{"compound": "RhPtAl2", "space_group": "P4/mmm", "method": "LDA", "remark": "doubtful: the cell and its end members may not have kept one structure", "energy of mixing from RhAl and PtAl in the Pm-3m structure [meV/atom]": -5.894}